Calculated properties

AuCrS2 (R-3m, #166), (10-10) biaxial strain, ε = -1% by DFT-HSE06 => highest zone-center phonon frequency of the computed cell 449.4 cm⁻¹, maximum local spin moment 2.953 μB, E(ε) − E(0) 2.818 meV/atom, average in-plane normal stress (+ tensile, − compressive) -2.349 GPa
PbB2S3F2 (P31m, #157) by BEEF-vdW => highest zone-center phonon frequency of the computed cell 949.5 cm⁻¹
SrPtGe3 (Fmm2, #42) by MACE-MPA-0 (machine-learned potential) => highest zone-center phonon frequency of the computed cell 207.4 cm⁻¹
Ag2Au2SeS (Pm, #6) by DFT-HSE06 => highest zone-center phonon frequency of the computed cell 316.9 cm⁻¹
ZnTe (F-43m, #216) by DFT-r2SCAN => highest zone-center phonon frequency of the computed cell 180.1 cm⁻¹
Cd2AlIn3O8 (R-3m, #166) by DFT-r2SCAN => highest zone-center phonon frequency of the computed cell 633.8 cm⁻¹, enthalpy of mixing ΔH_mix from the Fd-3m end members CdAl2O4 and CdIn2O4 29.54 meV/atom
Mg3Cd3HfO8 (C2/m, #12) by MACE-MPA-0 (machine-learned potential) => highest zone-center phonon frequency of the computed cell 609.4 cm⁻¹, enthalpy of mixing ΔH_mix from the Fm-3m end members Mg6HfO8 and Cd6HfO8 58.42 meV/atom
Sr2Au2Zn3Si3 (C2) by PET-OMat-S (machine-learned potential) => highest zone-center phonon frequency of the computed cell 249.2 cm⁻¹
Lu6WO12 (R-3, #148) by DFT-r2SCAN => highest zone-center phonon frequency of the computed cell 806.0 cm⁻¹
ZnCdSi2Ge2O10 (C2, #5) by DFT-PBEsol => highest zone-center phonon frequency of the computed cell 900.7 cm⁻¹
InGaS2Te (Cc, #9) by DFT-r2SCAN => highest zone-center phonon frequency of the computed cell 366.1 cm⁻¹, enthalpy of mixing ΔH_mix from the I41md end members Ga2S2Te and In2S2Te 1.345 meV/atom
WAsO4 (Amm2, #38) by PET-OMAD-S (machine-learned potential) => highest zone-center phonon frequency of the computed cell 970.1 cm⁻¹
beta-cristobalite SiO2 (I-42d, #122) by DFT-r2SCAN => highest zone-center phonon frequency of the computed cell 1138 cm⁻¹
W4Nb (P-1, #2) by PET-OMat-S (machine-learned potential) => highest zone-center phonon frequency of the computed cell 268.7 cm⁻¹
Rb2Na2TiSe4 (C222, #21) by PET-MAD-S 1.6 (machine-learned potential) => highest zone-center phonon frequency of the computed cell 340.2 cm⁻¹
tetragonal BiOBr by rVV10 => highest zone-center phonon frequency of the computed cell 457.2 cm⁻¹
Ta2O5 (Pmmn), +1.6% biaxial strain in the (100) plane by DFT-r2SCAN => highest zone-center phonon frequency of the computed cell 969.7 cm⁻¹, E(ε) − E(0) 7.813 meV/atom, average in-plane normal stress (+ tensile, − compressive) 5.425 GPa
In2AlGaSe4 (C2, #5) by GAM (remark: doubtful: it relaxed to a cell whose proportions differ from the given one's by over 8%) => highest zone-center phonon frequency of the computed cell 339.6 cm⁻¹
Rb2NaInCl4 (P2/m, #10) by HSEsol => highest zone-center phonon frequency of the computed cell 167.3 cm⁻¹
SiN (Pnnm, #58) by DFT-r2SCAN => highest zone-center phonon frequency of the computed cell 1013 cm⁻¹
Mg2CdS3 (Cc) by DFT-PBEsol => highest zone-center phonon frequency of the computed cell 345.5 cm⁻¹, enthalpy of mixing ΔH_mix from the F-43m end members CdS and MgS -0.867 meV/atom
ZnTaNO2 (I4/mcm, #140) by DFT-PBEsol => highest zone-center phonon frequency of the computed cell 962.6 cm⁻¹
CsAuBr2 (C2/m, #12) by PET-OMat-S+D3(BJ) (machine-learned potential) => highest zone-center phonon frequency of the computed cell 243.4 cm⁻¹
CdMg2SO2 (Cm, #8) by DFT-r2SCAN => highest zone-center phonon frequency of the computed cell 575.1 cm⁻¹, enthalpy of mixing ΔH_mix from the P3m1 end members CdMg2O3 and CdMg2S3 65.56 meV/atom